DFT results

According to DFT-LDA, NiTeO (P4/nmm) has an electronic DOS in a window of about ±0.4 eV centered on the Fermi energy of 0.745 states/eV per atom. According to SOGGA11, tungstia (P-421m) (-0.8% uniaxial strain along [001]) has a theoretical Eg of 1.0 eV. Measurements on WO3 (P21/c) find a band gap of 2.8 eV (n-type). According to optB88-vdW, montroydite (mercury monoxide) (-1.6% uniaxial strain along [010]) (remark: doubtful) has a harmonic average of the effective mass of holes over crystal directions of 1.273 m0. According to HSE06+D3(BJ), C31H27NO (P1) (-1.2% biaxial strain in the (100) plane) has a theoretical smallest direct gap of 2.747 eV.